DFT results

DFT-PBEsol predicts that a sheet of Sb₂TeSe₂ has a formation energy per atom of -0.14 eV atom⁻¹.

PBE+D3(BJ) gives Ta substituting for Hf in HfS3 (P21/m) (under +1.5% of biaxial strain in the (001) plane, 1 in 8) (remark: doubtful: the moment doesn't fit the electron count, so bands are partly filled on this k-mesh) a total spin magnetic moment of the cell of 0.776 μB and a highest spin moment of any atom of 0.305 μB.

r2SCAN+D3(BJ) gives a neutral sulfur-on-tellurium antisite in Al₄TeSeS₂ (#156) (72-atom cell) a mean outward displacement of first-shell atoms from the defect site of -0.095 Å and a largest displacement of a host atom of 0.117 Å.

DFT-PBE predicts that the In₂CTe (112̄0) surface (#160) (3.9 Å film) has an E_vac − E_VBM of 4.81 eV.

HSE06@PBE predicts that the CdZn₂S₂Se (112̄0) surface (#156) (7.9 Å film) has an EA of 3.70 eV.

DFT-PBEsol predicts that Bi substituting for Sn in TiSn2S6 (C2/m) (1 in 6) (remark: doubtful: it includes the strain energy of another functional's geometry) has a substitutional energy of 1.09 eV.

DFT-PBEsol predicts that the (100) surface of YSc4N5 (C2/m) (13.9 Å film) has a theoretical bandgap of 0.25 eV.

DFT-PBEsol gives the RuPt₄ (110) surface (#139) (7.8 Å film) (remark: doubtful: it includes the strain energy of another functional's geometry) a surface energy of 2.48 J/m².

DFT-PBE gives a (100) film of WMoGe2Si2 (about 8 Å thick (on the ordered crystal's own axes), with V for the outermost Ge) a magnetization M of 0.15 μB per atom.

DFT-PBE predicts that the gallium(III) nitride (101̄0) surface (11.2 Å film) has an E_vac − E_VBM of 5.66 eV. When GaN (P63mc) is measured, the ionisation energy is 7.5 eV (p-type; sum of electron affinity and band gap).

DFT-PBE gives a neutral molybdenum-on-tungsten antisite in WMoSi₂ (#187) (36-atom cell) a mean outward displacement of first-shell atoms from the defect site of -0.008 Å and a largest displacement of a host atom of 0.009 Å.

vdW-DF predicts that WReS2Te2 (Pm) has a magnetization M of 0.00 μB per atom.

PBE+D3(BJ) gives the (100) surface of Ga2Al3As5 (I-4m2) (6.1 Å film) an EA of 4.80 eV.

PBE0@PBE gives normal spinel magnesium gallate a theoretical largest spacing between adjacent energy levels near the Fermi level of 5.457 eV and a theoretical occupied-unoccupied gap of 5.457 eV.

HSE06@PBE predicts that a sheet of 3R-tungsten disulphide (#160) (1 layer) has an EA of 3.45 eV.

DFT-PBE gives a tungsten dopant on a tantalum site in TaNb₃C₃ (#160) (1 in 4) a lattice parameter a of 3.135 Å, a lattice parameter c of 30.65 Å, a ⟨d⟩ from the doped site to its 3 NNs of 2.098 Å and a relative variation of the volume per atom of -0.644 %.